Crystal; Space group; Method; Remark; Energy of mixing from Ta2N3 and Nb2N3 in the Pnma structure [meV/atom]
TaNb7N12; No. 6; PET-OMAD-S (machine-learned potential); doubtful: the cells may differ in a second way, such as a distortion that only some of them made, so their differences needn't come from the stated change; -1.025
Ta5Nb3N12; No. 6; PET-OMAD-S (machine-learned potential); doubtful: the cells may differ in a second way, such as a distortion that only some of them made, so their differences needn't come from the stated change; -2.004